First-principles data

* CaGe2 on 6H-SiC(000-1): r2SCAN with HSE06 band edges (remark: this method failed its lab check) electron Schottky barrier 2.70 eV, hole Schottky barrier 0.21 eV
* Pnma Ni2Si(001) on P2/c ZnWO4(110): r2SCAN+rVV10 with HSE06 band edges (remark: this method failed a lab check: a barrier's change between two metals on one substrate) electron Schottky barrier 0.59 eV, hole Schottky barrier 3.76 eV
* LaS (100) on a hexagonal Si3N4 (10-10) substrate: r2SCAN+rVV10 with HSE06 band edges (remark: this method failed a lab check: a barrier's change between two metals on one substrate) electron Schottky barrier 3.17 eV, hole Schottky barrier 2.62 eV
* P63/mmc Ti2AlC(0001) on Pnma LaFeO3(110): r2SCAN+rVV10 with HSE06 band edges (remark: this method failed a lab check: a barrier's change between two metals on one substrate) electron Schottky barrier 1.24 eV, hole Schottky barrier 2.41 eV
* Cu(111) on Ta2O5(100) (B-type pentoxide structure): r2SCAN+rVV10 with HSE06 band edges electron Schottky barrier 0.59 eV
* TiTc (110) on a GaSb (110) substrate: r2SCAN+rVV10 with HSE06 band edges (remark: this method failed a lab check: a barrier's change between two metals on one substrate) electron Schottky barrier 0.35 eV, hole Schottky barrier 0.26 eV
* InAs (100)–TiAl interface: r2SCAN with HSE06 band edges (remark: this method failed a lab check: a barrier's change between two contacts on one III–V crystal; this method failed a lab check: a barrier's change between two nitrides or other such compounds on Si or Ge) electron Schottky barrier -0.52 eV, hole Schottky barrier 0.77 eV
* a-Ta0.8La0.2O2.3/4H-SiC heterojunction: r2SCAN with hybrid band edges (remark: a learned potential made the glass; this method failed a lab check: barrier for electrons) ΔE_c (Ta0.8La0.2O2.3 relative to 4H-SiC) 0.462 eV
* Cd2SeTe (110)–Al interface: r2SCAN with HSE06 band edges (remark: this method failed a lab check: a barrier's change between two contacts on one III–V crystal; this method failed a lab check: a barrier's change between two nitrides or other such compounds on Si or Ge) electron Schottky barrier -0.08 eV, hole Schottky barrier 1.18 eV
* Ti3Ge (100) on a MgSiN2 (010) substrate: r2SCAN+rVV10 with HSE06 band edges (remark: this method failed a lab check: a barrier's change between two metals on one substrate) electron Schottky barrier 2.37 eV, hole Schottky barrier 3.22 eV
* Ni (111)/monolayer MoSSe (Se side down) contact: r2SCAN+rVV10 with HSE06 band edges (remark: this method failed a lab check: a barrier's change between two contacts, against spectra) electron Schottky barrier 0.926 eV, hole Schottky barrier 1.021 eV
* a-Hf0.9La0.1O1.95/Si3Ge heterojunction: r2SCAN with hybrid band edges (remark: a learned potential made the glass; this method failed its lab check) ΔE_c (Hf0.9La0.1O1.95 relative to Si3Ge) 1.855 eV, ΔE_v (Si3Ge relative to Hf0.9La0.1O1.95) 3.307 eV
* P42/nmc Nb4O5(100) on P63mc BeO(11-20): r2SCAN+rVV10 with HSE06 band edges (remark: this method failed a lab check: a barrier's change between two metals on one substrate) electron Schottky barrier 4.88 eV, hole Schottky barrier 4.71 eV
* monolayer WSSe (Se side down) on Tl(10-10): r2SCAN+rVV10 with HSE06 band edges (remark: this method failed a lab check: a barrier's change between two contacts, against spectra) electron Schottky barrier 0.594 eV, hole Schottky barrier 1.336 eV
* BeTe (110)–Be interface: r2SCAN with HSE06 band edges (remark: this method failed a lab check: a barrier's change between two contacts on one III–V crystal; this method failed a lab check: a barrier's change between two nitrides or other such compounds on Si or Ge) electron Schottky barrier 1.13 eV, hole Schottky barrier 1.28 eV
* AlN (10-10)–Mg2Au interface: r2SCAN with HSE06 band edges (remark: this method failed its lab check) electron Schottky barrier 2.75 eV, hole Schottky barrier 2.86 eV
* Ru(0001) on Sr-ended SrSnO3(010) (orthorhombic perovskite structure): r2SCAN+rVV10 with HSE06 band edges electron Schottky barrier 0.52 eV
* Ge (100)–GdSi2 interface: r2SCAN with HSE06 band edges (remark: 4f levels left out) electron Schottky barrier 0.27 eV, hole Schottky barrier 0.38 eV
* Pd4S (001) on a rhombohedral Ga2O3 (01-12) substrate: r2SCAN+rVV10 with HSE06 band edges (remark: this method failed a lab check: a barrier's change between two metals on one substrate) electron Schottky barrier 1.59 eV, hole Schottky barrier 3.05 eV
* 3C-SiC (110)–Pt3Ga interface: r2SCAN with HSE06 band edges (remark: this method failed its lab check) electron Schottky barrier 0.67 eV, hole Schottky barrier 1.55 eV
* Ir(001) on Nb2O5(110) (B-type pentoxide structure): r2SCAN+rVV10 with HSE06 band edges electron Schottky barrier 1.43 eV
* amorphous Y0.7Nb0.3O1.8 on In2AsP: r2SCAN with hybrid band edges (remark: a learned potential made the glass; this method failed its lab check) ΔE_c (Y0.7Nb0.3O1.8 relative to In2AsP) 2.552 eV, ΔE_v (In2AsP relative to Y0.7Nb0.3O1.8) 2.122 eV
* NiAl (110) on a BaZnO2 (01-12) substrate: r2SCAN+rVV10 with HSE06 band edges (remark: this method failed a lab check: a barrier's change between two metals on one substrate) electron Schottky barrier 0.85 eV, hole Schottky barrier 3.13 eV
* InP (110)–PtAl2 interface: r2SCAN with HSE06 band edges (remark: this method failed its lab check) electron Schottky barrier 0.30 eV, hole Schottky barrier 1.04 eV
* AlN (0001)–IrGa interface: r2SCAN with HSE06 band edges (remark: this method failed its lab check) electron Schottky barrier 2.61 eV, hole Schottky barrier 3.00 eV
* HfO2 (101) (tetragonal zirconia structure)/Pb (111) interface: r2SCAN+rVV10 with HSE06 band edges electron Schottky barrier 1.91 eV
* Si (100)–ZrZn2 interface: r2SCAN with HSE06 band edges (remark: this method failed its lab check) electron Schottky barrier 0.28 eV, hole Schottky barrier 0.83 eV
* PtTe2/monolayer MoS2 contact: r2SCAN+rVV10 with HSE06 band edges (remark: this method failed a lab check: a barrier's change between two contacts, against spectra) electron Schottky barrier 0.346 eV, hole Schottky barrier 1.731 eV
* SrHg (110) on a CoAl2O4 (110) substrate: r2SCAN+rVV10 with HSE06 band edges (remark: this method failed a lab check: a barrier's change between two metals on one substrate) electron Schottky barrier 2.34 eV, hole Schottky barrier 2.75 eV
* Ge (111)–Pd interface: r2SCAN with HSE06 band edges electron Schottky barrier 0.60 eV, hole Schottky barrier 0.06 eV [experiment: Pd on Ge: Schottky barrier for electrons = 0.529 eV (single crystal, (111) face, 298 K, mean of many contacts, n-type Sb-doped 2.5e15 cm-3, effective barrier, I-V)]
* PdBi2 on SiGe(001): r2SCAN with HSE06 band edges (remark: this method failed its lab check) electron Schottky barrier 0.76 eV, hole Schottky barrier 0.27 eV
* Ge in place of Si at the interface of NiSi(100) on Si(111), 1.3×10¹⁴ per cm²: HSE06 (remark: an idealized interface; the same calculation in r2SCAN failed its lab check) electron Schottky barrier height 0.45 eV, Φ_Bp 0.70 eV